Computed values

r2SCAN gives AgIn (Pm) (-1.6% biaxial strain in the (001) plane) a density of states within about 0.2 eV of the Fermi level of 0.276 states/eV per atom, an energy relative to the unstrained cell of 3.472 meV/atom and a mean in-plane stress, positive in tension of -1.684 GPa.

PBEsol gives SrCuZnGe$_2$ (I$\bar{4}$m2) (-0.75% biaxial strain in the (001) plane) a density of states within about 0.2 eV of the Fermi level of 0.224 states/eV per atom and an energy relative to the unstrained cell of 1.424 meV/atom.

LDA gives C15 LaNi2 (Fd-3m) (+1% biaxial strain in the (111) plane) a density of states within about 0.2 eV of the Fermi level of 0.574 states/eV per atom.

PW91 predicts that WRe$_7$ (P2/m) (on the lattice of WMo7) (remark: doubtful: a control may not isolate what it is meant to, or may not be quite as described) has a density of states within about 0.2 eV of the Fermi level of 0.994 states/eV per atom.

r2SCAN gives HfTiNb$_2$N$_4$ (P2/m) (+1.5% biaxial strain in the (001) plane, other dimensions held) a density of states within about 0.2 eV of the Fermi level of 0.409 states/eV per atom, an energy relative to the unstrained cell of 9.637 meV/atom and a mean in-plane stress, positive in tension of 9.671 GPa.

revPBE predicts that Zr$_2$InS$_3$ (P$\bar{3}$m1) (at 1 GPa) has a density of states within about 0.2 eV of the Fermi level of 0.465 states/eV per atom.

r²SCAN+rVV10 predicts that Pb$_2$ZrNbO$_6$ (P4mm) has a density of states within about 0.2 eV of the Fermi level of 0.257 states/eV per atom.

PBE predicts that WN (Fm-3m) has a density of states within about 0.2 eV of the Fermi level of 0.654 states/eV per atom and a mean Fermi velocity of 8.170 10⁵ m/s.

AM05 predicts that YTi2Pb2Sb (P4mm) (at 2 GPa) has a density of states within about 0.2 eV of the Fermi level of 0.924 states/eV per atom.

PBEsol gives Lu2AlAs3 (P-6m2) a density of states within about 0.2 eV of the Fermi level of 0.181 states/eV per atom.

rSCAN gives SnGeSi (P-3m1) (-2.25% uniaxial strain along [11-20]) a density of states within about 0.2 eV of the Fermi level of 0.035 states/eV per atom.

SCAN gives NaAgAs (P6$_3$/mmc) (remark: doubtful) a density of states within about 0.2 eV of the Fermi level of 0.402 states/eV per atom.